- monoclinic Br<sub>4</sub>InOTa [C2]: GGA-PBEsol theoretical lowest direct band-gap energy E<sub>dir</sub> 1.253 eV
- orthorhombic AuNa<sub>2</sub>O<sub>2</sub>Rb(100) [Pnnm], 11.2 Å film: GGA-PBEsol theoretical lowest direct band-gap energy E<sub>dir</sub> 1.339 eV
- monoclinic Mo<sub>4</sub>S<sub>5</sub>Se<sub>2</sub>Te [Pm]: HSE06+D3 theoretical lowest direct band-gap energy E<sub>dir</sub> 1.999 eV
- orthorhombic Cs<sub>2</sub>Te<sub>3</sub> [Cmc2<sub>1</sub>]: HSE06@PBE theoretical lowest direct band-gap energy E<sub>dir</sub> 1.159 eV
- orthorhombic S<sub>2</sub>SnSr(010) [Pmn2<sub>1</sub>], 11.8 Å film: GW (G0W0 from r2SCAN) theoretical lowest direct band-gap energy E<sub>dir</sub> 1.295 eV
- HgO<sub>2</sub>Sr, thin film exposing the (11-20) face, about 12 Å thick, with Cd for the outermost Hg: WC theoretical lowest direct band-gap energy E<sub>dir</sub> 2.380 eV
- rhombohedral BeSe<sub>4</sub>Zn<sub>3</sub> [R3m]: HISS theoretical lowest direct band-gap energy E<sub>dir</sub> 3.221 eV
- rhombohedral As<sub>2</sub>Ga<sub>4</sub>InSb<sub>3</sub>(11-20) [R3m], 4.3 Å film: HSE theoretical lowest direct band-gap energy E<sub>dir</sub> 2.013 eV